Calculations on monoclinic Ta2AgPd3 (Pm) with r2SCAN (remark: doubtful: the cell and its end members may not have kept one structure) yield an energy of mixing from TaPd2 and TaAg2 in the Cmcm structure of -0.034 meV/atom.